Calculated properties

| Formula | Symmetry | Theory | net magnetic moment μ [Bohr magnetons per atom] |
|---|---|---|---|
| Sr2SbCl | R-3m | r2SCAN+rVV10 | 0.0 |
| chalcopyrite GaAgS2 | - | r2SCAN | 0.0 |
| cubic SnK2Cl6 | Fm-3m | r2SCAN+rVV10 | 0.0 |
| chalcopyrite AlCuS2 | - | r2SCAN | 0.0 |